{"compound": "AgAl9NbW", "space_group": "Fmm2, no. 42", "method": "GGA-PBEsol", "mean density of states in a window of roughly ±0.4 eV centred on E_F [states/eV per atom]": 0.356}
{"compound": "Ga3ScSe4Te2", "space_group": "C2, no. 5", "method": "r²SCAN", "mean density of states in a window of roughly ±0.4 eV centred on E_F [states/eV per atom]": 0.314}